Simulation summary

At the DFT (r2SCAN) level, V5Ir2Pt4 (Pbam, no. 55) shows an avg. Bader charge (V) of 1.24 e, an avg. Bader charge (Ir) of -1.03 e and an avg. Bader charge (Pt) of -1.04 e.